the gas-phase dissociative ionization e⁻ + AsHPh → AsPh + H⁺ + 2 e⁻ | ωB97M-V//ωB97X-D3(BJ) (remark: not checked against measurements) | thermochemical onset at 0 K 16.35 eV
ionizing collision of an electron with a free AlF3 molecule producing AlF2 + F⁺ + 2e | r2SCAN-D4//ωB97X-D3(BJ) (remark: not checked against measurements) | thermochemical onset at 0 K 24.01 eV
gas-phase dissociative electron attachment e⁻ + InMe3(C2H4) → InMe3⁻ + C2H4 | r2SCAN-D4//ωB97X-D3(BJ) (remark: not checked against measurements) | thermochemical onset at 0 K -0.05 eV
gas-phase dissociative electron attachment e⁻ + TiCl3(OiPr) → TiCl2(OiPr) + Cl⁻ | PBE0-D3(BJ)//ωB97X-D3(BJ) (remark: not checked against measurements) | thermochemical onset at 0 K 0.45 eV
dissociative attachment process e + GeF3Br → Br⁻ + GeF3 in the gas phase | CCSD(T)//ωB97X-D3(BJ) (remark: not checked against measurements) | thermochemical onset at 0 K 0.20 eV
gas-phase dissociative electron attachment e⁻ + SiMe2Br2 → SiMe2Br⁻ + Br | ωB97M-V//ωB97X-D3(BJ) (remark: not checked against measurements) | thermochemical onset at 0 K 2.43 eV
gas-phase dissociative ionization e⁻ + GaMe2I → GaMeI + CH3⁺ + 2 e⁻ | r2SCAN-D4//ωB97X-D3(BJ) (remark: not checked against measurements) | thermochemical onset at 0 K 13.02 eV
ionizing collision of an electron with a free Si(SiH3)F2 molecule producing Si(SiH3)F + F⁺ + 2e | r2SCAN-D4//ωB97X-D3(BJ) (remark: not checked against measurements) | thermochemical onset at 0 K 23.19 eV
the gas-phase dissociative ionization e⁻ + CH2FCF2 → C2HF3 + H⁺ + 2 e⁻, parent molecule: 1,1,2-trifluoroethyl radical | CCSD(T)//ωB97X-D3(BJ) (remark: not checked against measurements) | thermochemical onset at 0 K 15.41 eV
the gas-phase dissociative electron attachment e⁻ + W(NH2)3 → W(NH2)2⁻ + NH2 | PBE0-D3(BJ)//ωB97X-D3(BJ) (remark: not checked against measurements) | thermochemical onset at 0 K 3.55 eV
gas-phase dissociative ionization e⁻ + Rh(hfac)(CO)2 → Rh(CO)2 + hfac⁺ (rearranged) + 2 e⁻, hfac: hexafluoroacetylacetonato | PBE0-D3(BJ)//ωB97X-D3(BJ) (remark: not checked against measurements) | thermochemical onset at 0 K 14.38 eV
dissociative attachment process e + BaH2 → H⁻ + BaH in the gas phase | B2GP-PLYP-D3(BJ)//ωB97X-D3(BJ) (remark: not checked against measurements) | thermochemical onset at 0 K 1.76 eV